First-principles data

a-HfO2 (6.7 F/nm²), surface Hf atom (bonded to 7 O, and to F of the adsorbate; 3.8 Å below the adsorbate-free surface's top heavy atom) beside intact adsorbed BF3, coverage 0.84 per nm²
functional: PBEsol ΔSCF on r2SCAN+rVV10 geometries
remark: its lab check passed, but had no case like this; one small patch, and a learned potential made the glass; the surface is metastable, as it has a lower form; its calibration, in a metal, may not carry over; less sure for a transition metal in a compound
Hf 4f7/2 binding energy (referenced to the vacuum level of the adsorbate-free surface, calibrated to one measured line): 22.19 eV